Calculated properties

* AgC2N3 [Pnma]: r²SCAN+rVV10 effective hole mass parallel to a 1.4 m₀, hole effective mass along c 3.9 m₀, m$_{h}$* along b 5.6 m₀